| compound | space group | case | theory | result |
|---|---|---|---|---|
| rhombohedral In2NAs | R3m | cadmium at the indium position (3-fold site), under -2% of biaxial strain in the (0001) plane (on the ordered crystal's own axes), 25% Cd | r²SCAN+SOC | DOS within ~0.4 eV of EF 0.252 states/eV per atom |
| monoclinic GaIn4Sb3As2 | Cm | - | SevenNet-0 (machine-learned potential) | bulk modulus B 40 GPa |